K2CaPbBr6 [Fm-3m] by PBEsol → harmonic mean of the directional hole effective masses 1.002 m_0, median optical transition energy 6.468 eV
Cd2HgBeTe4 [Cm] by r2SCAN → harmonic mean of the directional hole effective masses 0.205 m_0
Ga4Al3Sb2As5 [Imm2] by r2SCAN → harmonic mean of the directional hole effective masses 0.170 m_0
CuNbO3 [C2/m], +1.5% [001] uniaxial strain, lateral dimensions fixed by r2SCAN (remark: doubtful) → harmonic mean of the directional hole effective masses 4.588 m_0
selenium [C2/c], -0.5% biaxial strain parallel to (001) by r2SCAN+D3(BJ) → harmonic mean of the directional hole effective masses 1.456 m_0, strain energy per atom 0.162 meV/atom, direction-averaged in-plane stress σip (positive for tension) -0.127 GPa [experiment: unstrained Se (trigonal, P3121): hole mass = 1.4 m_e (density-of-states)]
K2Cd2STeSe [Cm], +0.75% biaxial strain parallel to (001) by r2SCAN (remark: doubtful) → harmonic mean of the directional hole effective masses 0.582 m_0
Xe [Fm-3m], at 8 GPa by GAM → harmonic mean of the directional hole effective masses 0.700 m_0
C16H4F10N4 [P-1], under 2 GPa by r2SCAN+D3(BJ) (remark: doubtful) → harmonic mean of the directional hole effective masses 2.202 m_0
GaBN2 [Aem2] by LDA (remark: doubtful) → harmonic mean of the directional hole effective masses 1.195 m_0
21R-silicon carbide, sheared by +2.25% between the [1-100] and [0001] axes by r2SCAN → harmonic mean of the directional hole effective masses 0.601 m_0, strain energy per atom 2.881 meV/atom, shear stress σs 3.975 GPa [experiment: unstrained SiC (6H, P63mc): hole mass = 1 m_e]
PbGeIn2F10 [C2] by MGGAC (remark: doubtful) → harmonic mean of the directional hole effective masses 4.635 m_0
CdPb3Zn2O6 [Cmm2] by rev-vdW-DF2 (remark: doubtful) → harmonic mean of the directional hole effective masses 0.773 m_0
C10Br8N2 [P21/c], under 1 GPa by HSE06+D3(BJ) (remark: doubtful) → harmonic mean of the directional hole effective masses 2.671 m_0
SrScF5 [Immm] by PBEsol (remark: doubtful) → harmonic mean of the directional hole effective masses 6.694 m_0
potassium niobate [Amm2], under 10 GPa by HSE06 (remark: doubtful) → harmonic mean of the directional hole effective masses 1.369 m_0
SnMg2S3 [P3m1] by LDA → harmonic mean of the directional hole effective masses 0.987 m_0
RaBi2O6 [P-31m], at the lattice parameters of RaSb2O6 by LAK → harmonic mean of the directional hole effective masses 2.065 m_0
Ca8Bi3SbO2 [Amm2] by SG4 → harmonic mean of the directional hole effective masses 0.191 m_0
SnPbMg2Se2Te2 [P3m1], -2% biaxial strain parallel to (0001) by TASK → harmonic mean of the directional hole effective masses 0.602 m_0, median optical transition energy 5.010 eV
La2CCl2 [P-3m1] by r2SCAN+D3(BJ) → harmonic mean of the directional hole effective masses 2.167 m_0, GH 17.71 GPa, isotropic Young's modulus in the Voigt–Reuss–Hill (VRH) scheme 45.39 GPa, C11 95.05 GPa, C12 38.23 GPa
Ag2HgSiSeTe3 [Cm] by MVS (remark: doubtful) → harmonic mean of the directional hole effective masses 0.323 m_0
lanthanum lutetium oxide [P3m1], -1.5% [11-20] uniaxial strain by AM05 → harmonic mean of the directional hole effective masses 1.108 m_0
C6H12N3OP [R3m], under 2 GPa by r2SCAN+D3(BJ) → harmonic mean of the directional hole effective masses 1.878 m_0
In2Sc3GaN6 [Pm] by PBEsol → harmonic mean of the directional hole effective masses 0.491 m_0, GH 112.9 GPa, isotropic Young's modulus in the Voigt–Reuss–Hill (VRH) scheme 283.4 GPa, VRH Poisson's ratio 0.255, polycrystalline P-wave velocity 7.392 km s⁻¹